Computed values

According to phonons alone in PBEsol, at 300 K, La2PtGe (Amm2, No. 38) has an electron mean free path λ (300 K) of 4.9 nm.